{"formula": "otherwise clean InP(001)-2×4 with mixed dimers", "case": "reaction C2H5* + H* → C2H6(g) (recombinative desorption) at the two atoms of one dimer (In-C2H5 and P-H), 2.77 nm² cell", "xc": "r²SCAN+rVV10", "remark": "not checked against measurements; the surface rearranged as it relaxed", "reaction energy ΔEr to the isolated products [eV]": -0.12, "E_rxn, adsorbed final state, no desorption [eV]": -0.31, "desorption energy E_des (gaseous product) [eV]": 0.19}
{"formula": "alpha-quartz silica", "sg": "P3_221", "case": "complex formed by a substitutional B impurity at the Si site and a substitutional N impurity at the O site, charge -1, spin 1/2, about C1 symmetry, nucleus: O with 2 Si at 1.60 to 1.63 Å, 2.73 Å from the atom with the most spin, the higher in isotropic coupling's size of 2 such", "xc": "PBEsol on HSE06 geometries", "isotropic ¹⁷O hyperfine constant A_iso [MHz]": -3.42, "electron–nuclear dipolar coupling constant T for ¹⁷O (A∥ = A_iso + 2T) [MHz]": -6.16, "eQV_zz/h at the ¹⁷O nucleus [MHz]": -5.00, "net spin within the atom's Voronoi cell [electrons]": 0.035}
{"formula": "reaction ScCl* → Sc* + Cl* on Al/Sc-terminated Al3Sc(111) precovered with 12.1 N per nm²", "case": "1.16 nm² surface supercell", "xc": "optB88-vdW//rev-vdW-DF2", "remark": "the same calculation in rev-vdW-DF2 missed its lab check on clean surfaces' barriers; the surface itself rearranges; the layer has a lower arrangement that the search missed; the barrier may be too high, as the path starts above the reactants' lowest state; the layer rearranges into a higher form than its reference, and a lower one may exist; may include a further rebuilding of the surface", "energy barrier for the surface reaction from the adsorbed initial state [eV]": 1.38}
{"formula": "Si-terminated MnP-type RhSi(011) with an adlayer of SiH (axes b < a < c)", "case": "1.58 nm² surface supercell", "xc": "RPBE//rev-vdW-DF2", "remark": "not checked against measurements", "average formation energy per adsorbate at a coverage of 0.6 nm⁻², relative to gas-phase SiH4 and H2 [eV]": -0.37, "average formation energy per adsorbate at a coverage of 2.5 nm⁻², relative to gas-phase SiH4 and H2 [eV]": -0.46, "average formation energy per adsorbate at a coverage of 5.1 nm⁻², relative to gas-phase SiH4 and H2 [eV]": -0.41, "average formation energy per adsorbate at a coverage of 7.6 nm⁻², relative to gas-phase SiH4 and H2 [eV]": -0.33, "average formation energy per adsorbate at a coverage of 10.1 nm⁻², relative to gas-phase SiH4 and H2 [eV]": -0.19, "average formation energy per adsorbate at a coverage of 12.6 nm⁻², relative to gas-phase SiH4 and H2 [eV]": 0.01}
{"formula": "amorphous InGaZnO4", "case": "O atom (neighbours Zn at 1.93 Å (which has 4 O), Zn at 1.99 Å (4 O), Zn at 2.17 Å (4 O), In at 2.21 Å (4 O); 2.41 Å from the defect) at an O vacancy holding two H (charge +1; as two H on metals; the missing O was bonded to 2 In, 1 Ga and 1 Zn; nearest metals In at 2.1 Å, Zn at 2.2 Å, Ga at 2.3 Å, In at 2.7 Å and Zn at 3.1 Å)", "xc": "HSE06 on r²SCAN geometries", "remark": "a learned potential made the glass; the structure isn't a minimum in HSE06; this form is never the stable one in HSE06", "s-orbital spin population in the atom's PAW sphere [electrons]": 0.007, "atomic p spin population (PAW sphere) [electrons]": 0.130}
{"formula": "clean Ru(0001) surface", "case": "reaction C6H9* + H2O → hexyne + OH* at a full inhibitor layer of 3-hexyne (bound by hexyne → C6H9* + ½ H2; 3.2 per nm²), surface cell area 1.57 nm², p = 10 Pa", "xc": "transition-state theory on r²SCAN+rVV10", "remark": "this method missed its lab check on layers' densities and losses; a higher saddle may lie on the way; the loss may only thin the layer", "log10(r_net / s⁻¹) per site at 150 °C, competing reactions neglected": -18.8, "log10(r_net / s⁻¹) per site at 250 °C, competing reactions neglected": -13.7, "log10(r_net / s⁻¹) per site at 350 °C, competing reactions neglected": -10.3, "log10(r_net / s⁻¹) per site at 450 °C, competing reactions neglected": -7.8}
{"formula": "wurtzite GaN containing 16.7 at.% lutetium relative to total cations", "case": "(0001) thin film, -2% epitaxial strain, one Ga40Lu8N48 SQS supercell, lowest unconstrained path found for ferroelectric switching of 48 f.u.", "xc": "LDA", "remark": "not checked against measurements", "energy barrier to polarisation reversal, ΔEb [meV per formula unit]": 107.3}
{"formula": "pseudomorphic Ni film on Ag(111)", "xc": "GGA-PBEsol", "remark": "the same calculation in r2SCAN+rVV10 missed its lab check on wetting", "per-atom energy of deposited monolayer 1 relative to the unstrained bulk metal (negative if the film wets the substrate) [eV]": 1.17, "formation energy per atom of monolayer 2 relative to the unstrained bulk metal [eV]": 0.34, "formation energy per atom of monolayer 3 relative to the unstrained bulk metal [eV]": 0.48, "areal energy cost of depositing the first monolayer from the bulk metal (negative if favorable) [J/m²]": 2.63, "−E_ads per atom for the first monolayer, relative to free atoms (positive = bound) [eV]": 4.29, "E_buried − E_overlayer per film atom, for the first monolayer under the top substrate layer [eV]": -0.48}
{"formula": "2L SnSe2 with antiparallel AbC-AcB stacking order", "case": "biaxial strain ε = +4%, site order: bottom to top, uppercase = anion", "xc": "rev-vdW-DF2 with spin-orbit coupling", "remark": "not checked against measurements", "E_VBM − E_vac (top-side vacuum, k at 0.41 of Γ→K) [eV]": -6.081, "VBM weight on layer 1 from the bottom [%]": 51, "VBM weight on layer 2 from the bottom [%]": 49, "M-point conduction-band minimum (CBM) measured from the upper-surface vacuum level [eV]": -5.647, "CBM weight on layer 1 from the bottom [%]": 31, "CBM weight on layer 2 from the bottom [%]": 69}
{"formula": "TiN(001)/a-SiO2/TiN(001) stack with 1.7 extra O atoms per nm²", "case": "N atom (bonded to 6 Ti at 2.01 to 2.13 Å; 3.0 Å from the defect's centre; 4.2 Å into the electrode from the electrode's outer plane) at an N vacancy (4.2 Å into the electrode from the electrode's outer plane) in a stack", "xc": "PBEsol ΔSCF on r²SCAN geometries", "remark": "atoms' shifts narrowly missed their lab check; one small model of the interface", "change in the same atom's N 1s binding energy on introducing the defect [eV]": 0.11, "N 1s core-level shift in the initial-state approximation, with respect to the same atom in the absence of the defect [eV]": 0.08, "screening part of the defect-induced N 1s core-level shift (same atom, with vs. without the defect) [eV]": 0.03}
{"formula": "gallium arsenide (GaAs)", "sg": "F-43m", "case": "Sc_Ga at the (110) APB, slid along the fault plane from the ideal geometry, net charge 0, vs. the equivalent bulk site", "xc": "HSE06 on r²SCAN geometries (VASP)", "remark": "not checked against measurements; the reference site may not be converged", "site energy at 0.9 Å from the fault center with 1 Ga and 3 As neighbors [eV]": 0.769, "segregation energy at a site with 4 arsenic neighbours, 3.0 Å from the fault centre [eV]": -0.100}
{"formula": "SiO2/GaN (polar faces)", "case": "N dangling bond (backed by three Ga) (charge 0; spin moment 1 μB; 1.0 Å into the GaN from the interface at the N face (000-1) of GaN; nearest its centre are N at 0.0 Å, Ga at 1.9 Å and Ga at 1.9 Å) in a stack", "xc": "PBEsol on HSE06 geometries", "remark": "atoms' shifts narrowly missed their lab check; one small model of the interface", "initial-state O 1s BE with the defect minus that without it, for one atom 3.0 Å from the defect center [eV]": -0.02, "initial-state N 1s BE with the defect minus that without it, for one atom 3.0 Å from the defect center [eV]": -0.02, "initial-state N 1s BE with the defect minus that without it, for one atom 3.1 Å from the defect center [eV]": -0.04, "initial-state O 1s BE with the defect minus that without it, for one atom 3.2 Å from the defect center [eV]": -0.07, "defect-induced N 1s core-level binding energy shift (initial-state approximation, mean of 3 atoms at 3.2 Å from the defect centre) [eV]": -0.03, "defect-induced N 1s core-level binding energy shift (initial-state approximation, mean of 2 atoms at 3.3 Å from the defect centre) [eV]": -0.01}